Computed values

* MoO(OH)I₂* → MoOI₂* + OH* on Mo(111): RPBE//rev-vdW-DF2 (remark: the barrier may be far too high, as the path may not begin at the reactant's lowest pose; only an estimate, as no saddle converged) reaction barrier measured from the adsorbed reactant 0.93 eV
* CH₂CCH* dissociation to CHCCH* + H* at the (110) surface of tungsten: optB88-vdW//rev-vdW-DF2 (remark: the same calculation in rev-vdW-DF2 missed its lab check) reaction barrier measured from the adsorbed reactant 1.05 eV
* *AlHI₂ → *AlHI + *I on the Al/Sc-terminated Al₃Sc(111) facet: rev-vdW-DF2 (remark: this method missed its lab check) reaction barrier measured from the adsorbed reactant 0.12 eV, ETS relative to the gas-phase reactant -2.11 eV
* the reaction Al(N(CH3)2)2(acac)* → Al(N(CH3)2)2* + acac* on Al/Ni-terminated NiAl(110), acac: acetylacetonate: r2SCAN+rVV10//rev-vdW-DF2 (remark: the same calculation in rev-vdW-DF2 missed its lab check; the saddle has no imaginary mode on a rigid slab; the barrier may be too low, as DFT didn't follow the whole path; the saddle is mainly another motion than the bond's breaking) reaction barrier measured from the adsorbed reactant 1.27 eV, ETS relative to the gas-phase reactant -0.98 eV